DFT results

Compound & Space group & Case & experiment & Theory & Remark & Result \\
\hline
monoclinic ordered ZnS0.375Te0.625 & Pm & neutral S vacancy defect (site 3 of 3), 32-atom simulation cell & - & DFT (LDA) & - & theoretical largest Eg near the Fermi energy 0.461 eV; theoretical HOMO-LUMO gap 0.461 eV \\
hexagonal AlYMg & P-62m & (10-10) face, 12.6 Å thick & - & r²SCAN+SOC & - & E_surf 1.42 J m⁻² \\
trigonal Ge3Bi10Se2Te21 & P3 & small pair separation & - & SevenNet-0 (machine-learned potential) & doubtful: it includes the strain energy of another functional's geometry & pair association energy (negative favors association) 0.476 eV \\
tetragonal LaCa4Se5 & I4/mmm & (001) face, 14.8 Å thick & - & hybrid DFT (HSE06) & doubtful: it includes the strain energy of another functional's geometry & E_surf 0.41 J m⁻² \\
Fe7Pt3Ni2 & P2/m & Mo substituting for Fe (site 4 of 5), 1 in 14 & - & DFT (r2SCAN) & doubtful: it includes the strain energy of another functional's geometry & ΔE_sub 0.57 eV \\
MgGa & Cmcm & - & - & hybrid DFT (HSE06) & - & electronic DOS in a window of about ±0.2 eV centered on the Fermi energy 0.252 states/eV per atom; average Fermi velocity 11.52 10⁵ m/s \\
post-perovskite SnCaO3 & - & (110) face, 6.0 Å thick & - & hybrid DFT (HSE06) & - & E_surf 1.27 J m⁻² \\
tetragonal CuScY & P4/nmm & neutral Cu on the Sc site, 24-atom cell, chemical potentials of the pure elements & - & DFT-PBEsol & - & defect formation energy 0.57 eV \\
monoclinic Sn3Ge3Se4Te2 & Cm & substitutional As on the Te site (next to 4 Ge and 2 Sn), 25% As-doped & - & DFT (r2SCAN) & - & lattice constant a 18.14 Å; unit-cell parameter b 4.111 Å; unit-cell edge length c 8.760 Å; average distance from the dopant site to its 6 nearest neighbors 2.890 Å; ΔV_atom/V_atom -2.738 % \\
MgMnP & P4/nmm & Pb substituting for Mg, 1 in 8 & - & r²SCAN+rVV10 & - & ΔE_sub 2.32 eV \\
trigonal MoSi5C6 & P3m1 & neutral Si vacancy defect (site 3 of 5), 48-atom simulation cell & - & DFT (r2SCAN) & - & electronic DOS in a window of about ±0.4 eV centered on the Fermi energy 0.200 states/eV per atom \\
orthorhombic Zn4NiSc & Pmma & substitutional Ta on the Sc site, 1/4 substitution & - & HISS & - & electronic DOS in a window of about ±0.4 eV centered on the Fermi energy 0.313 states/eV per atom \\
PdN2O6 & - & neutral O vacancy (site 1 of 3) in a sheet, 36-atom cell & - & DFT-PBEsol & - & theoretical largest Eg near the Fermi energy 1.762 eV; theoretical HOMO-LUMO gap 1.762 eV \\
YIrPtSi2 & P4/nmm & neutral Si vacancy (4-fold site), 40-atom cell, from the pure elements & - & PET-OMat-S (machine-learned potential) & - & defect formation energy 1.16 eV \\
tetragonal Au3Pd12Mo & P4/mmm & substitutional Pt on the Au site (site 2 of 2), 1/6 substitution & - & DFT-PBEsol & - & electronic DOS in a window of about ±0.4 eV centered on the Fermi energy 1.160 states/eV per atom \\
L12 Rh3V & - & - & - & MVS & - & electronic DOS in a window of about ±0.2 eV centered on the Fermi energy 0.625 states/eV per atom; average Fermi velocity 4.890 10⁵ m/s \\
BaSrMg2Bi4 & I4mm & - & - & MACE-MPA-0 (machine-learned potential) & without LO-TO splitting & highest phonon wavenumber at q = 0 (without LO–TO splitting) 237 cm⁻¹ \\
tetragonal SnV8 & I4/mmm & (101) face, 5.8 Å thick & - & HISS & - & electronic DOS in a window of about ±0.2 eV centered on the Fermi energy 0.605 states/eV per atom \\
Ta4Nb5 & I4/mmm & - & - & MACE-MPA-0 (machine-learned potential) & - & softest optical mode frequency at q = 0 (negative if unstable) 81.69 cm⁻¹ \\
TcK2Cl6 & - & (111)-oriented film, roughly 11 Å in thickness, outermost K sites occupied by Ag & - & DFT (LDA) & - & E_vac − EF 6.26 eV \\
monoclinic ZnPt3Ti2 & C2/m & (100) face, 12.3 Å thick & - & SOGGA & - & electronic DOS in a window of about ±0.2 eV centered on the Fermi energy 0.713 states/eV per atom; spin polarisation in the vicinity of the Fermi level 7.60 %; largest atomic spin magnetic moment 0.394 μB \\
rhombohedral TaSiC2 & R3m & neutral C vacancy defect (site 3 of 8), 48-atom cell, chemical potentials of the pure elements & - & r²SCAN+SOC & doubtful: it includes the strain energy of another functional's geometry & defect formation energy 2.60 eV \\
Mo2STe3 & C2/m & sheet, 1 layer & - & GW (G0W0 from PBEsol) & - & theoretical electronic band gap 1.78 eV \\
K4AuCl3 & Pm-3m & S substituting for Cl, 1 in 12 & - & DFT (r2SCAN) & - & total magnetic moment per cell 1 μB; largest atomic spin magnetic moment 0.793 μB \\
hexagonal GaAgV4C2 & P-6m2 & (11-20) face, 7.2 Å thick & - & DFT-PBEsol & - & E_surf 2.94 J m⁻² \\
gamma-InSe & R3m & - & a = 4.02, c = 25.05 Å (rhombohedral) & r²SCAN+rVV10 & - & lattice constant a 4.016 Å; unit-cell edge length c 25.37 Å \\
trigonal In3Ni2 & P-3m1 & substitutional Sc on the Ni site, 5.56% Sc-doped & - & HISS & - & electronic DOS in a window of about ±0.4 eV centered on the Fermi energy 0.235 states/eV per atom \\
CoAg3Cu2 & C2/m & (100) surface, 8.2 Å film & - & hybrid DFT (HSE06) & - & electronic DOS in a window of about ±0.2 eV centered on the Fermi energy 0.310 states/eV per atom; spin polarisation in the vicinity of the Fermi level -5.06 %; largest atomic spin magnetic moment 1.958 μB \\
monoclinic HgZnSeTe & C2 & - & - & r²SCANh & doubtful: it includes the strain energy of another functional's geometry & mixing enthalpy with respect to I-42m Hg2SeTe and I-42m Zn2SeTe 9.853 meV atom⁻¹ \\
CaMg11Pd & P-1 & neutral Pd-on-Mg antisite (next to 2 Ca, 9 Mg and 1 Pd), 26-atom cell, from the pure elements & - & GAM & doubtful: it includes the strain energy of another functional's geometry & defect formation energy -0.79 eV \\
orthorhombic Ag2GeSSe2 & Cmc2_1 & substitutional Si on the Ge site, 1/6 substitution & - & B3LYP & - & theoretical largest Eg near the Fermi energy 1.410 eV; theoretical HOMO-LUMO gap 1.410 eV \\
Y5Au4Al & P4/mmm & (101) surface, 10.5 Å film & - & DFT (r2SCAN) & - & ⟨dNN⟩ 2.986 Å; film thickness t from the outermost nuclear positions 9.787 Å; shortest nearest-neighbor distance 2.892 Å \\